Simulation summary

Compound  Space group  Theory  Electronic part of the relative permittivity at the r²SCAN level
orthorhombic K<sub>2</sub>MgTe<sub>2</sub>  Ibam, No. 72  r2SCAN meta-GGA  3.96